Computed values

r2SCAN+rVV10 gives ScSe (scandium monoselenide) in P6$_{3}$/mmc (on the lattice of ScTe) a density of electronic states g(E) within roughly 0.2 eV on either side of the Fermi level of 0.820 states/eV per atom and a ⟨v$_{F}$⟩ of 2.980 10⁵ m/s.